Computed values

- Si-site Sb at the Σ11 symmetric tilt grain boundary with (113) boundary plane and [1-10] tilt axis in fluorite CoSi2, substituting on the most open Si site, one solute atom per 0.94 nm²: r2SCAN meta-GGA (remark: not checked against measurements) segregation energy from a substitutional site in bulk CoSi2 (negative if bound) -0.51 eV
- As substituting for Si at the coincidence interface of Si-terminated CoSi2(111) with β-Si3N4(0001), substituting for Si 0.7 Å from the interface plane, one solute atom per 0.49 nm², matched at 4:1 surface cells, rotated by 0°, Si3N4 strained by -1.2% and -1.2%: r2SCAN meta-GGA (remark: not checked against measurements; an idealized interface, with no sites tried inside the Si3N4) segregation energy from a substitutional site in bulk CoSi2 (negative if bound) 0.38 eV
- Al substituting for Co at the coincidence interface of Si-terminated CoSi2(111) with Ta-terminated WC-type TaN(0001), one solute atom per 0.86 nm², matched at 7:12 surface cells, rotated by 10.9°, TaN strained by -2.2% and -2.2%: DFT (PBEsol) (remark: not checked against measurements; an idealized interface, with no sites tried inside the TaN) segregation energy from a substitutional site in bulk CoSi2 (negative if bound) (most stable site) -1.13 eV
- Al in place of Si at the coincidence phase boundary where Si-terminated CoSi2(111) meets Si-terminated 3C-SiC(111), one solute atom per 1.10 nm², matched at 9:13 surface cells, rotated by 13.9°, SiC strained by 1.5% and 1.5%: RPBE (remark: not checked against measurements; an idealized interface, with no sites tried inside the SiC) segregation energy from a substitutional site in bulk CoSi2 (negative if bound) (most stable site) -0.31 eV
- Cl substituting for Si at the coincidence interface of Si-terminated CoSi2(111) with bcc Ta(110), substituting on the most open Si site, one solute atom per 1.22 nm², matched at 5:8 surface cells, rotated by 24.7°, Ta strained by 0.5% and -1.5%: r2SCAN meta-GGA (remark: not checked against measurements; an idealized interface, with no sites tried inside the Ta) segregation energy from a substitutional site in bulk CoSi2 (negative if bound) -0.99 eV
- S substituting for Si at the coincidence interface of Si-terminated CoSi2(111) with N-terminated wurtzite AlN(000-1), substituting on the most compressed Si site, one solute atom per 1.10 nm², matched at 9:13 surface cells, rotated by 13.9°, AlN strained by 0.7% and 0.7%: r2SCAN meta-GGA (remark: not checked against measurements; an idealized interface, with no sites tried inside the AlN) segregation energy from a substitutional site in bulk CoSi2 (negative if bound) 1.16 eV
- P substituting for Co at the coincidence interface of Si-terminated CoSi2(111) with Ru(0001), substituting on the most compressed Co site, one solute atom per 0.86 nm², matched at 7:13 surface cells, rotated by 5.2°, Ru strained by 2% and 2%: r2SCAN meta-GGA (remark: not checked against measurements; an idealized interface, with no sites tried inside the Ru) segregation energy from a substitutional site in bulk CoSi2 (negative if bound) 0.10 eV
- S substituting for Co at the coincidence interface of Si-terminated CoSi2(111) with two sheets of graphene, substituting for Co 0.9 Å from the interface plane, one solute atom per 1.10 nm², matched at 3:7 surface cells, rotated by 10.9°, graphene strained by 0.1% and 0.1%: r²SCAN+rVV10 (remark: not checked against measurements; an idealized interface, with no sites tried inside the graphene; the solute relaxes over 1 Å off that site) segregation energy from a substitutional site in bulk CoSi2 (negative if bound) -1.80 eV
- S occupying an interfacial Si site in the coincidence-matched Si-terminated CoSi2(111)/Ti(0001) heterostructure, one solute atom per 0.86 nm², matched at 7:12 surface cells, rotated by 10.9°, Ti strained by -2.2% and -2.2%: DFT (PBEsol) (remark: not checked against measurements; an idealized interface, with no sites tried inside the Ti; the partner has distorted; the interface was relaxed in a higher electronic state) segregation energy from a substitutional site in bulk CoSi2 (negative if bound) (most stable site) -1.71 eV